Calculated properties

Calculations on a surface Al atom (bonded to 3 O, and to Cl of the adsorbate; 0.5 Å above the adsorbate-free surface's top heavy atom) beside reacted Si2Cl6 (split into Cl5Si2 (on Al and O) and Cl (on Al)) on clean α-Al$_{2}$O$_{3}$(0001) (areal coverage of 0.73 per square nanometer) with HSE06 ΔSCF on r2SCAN+rVV10 geometries (remark: its lab check passed, but had no case like this; its calibration, in a metal, may not carry over; other products may be lower) yield a core-level Al 2p3/2 binding energy (from the vacuum level of the adsorbate-free surface, calibrated to one measured line) of 78.73 eV.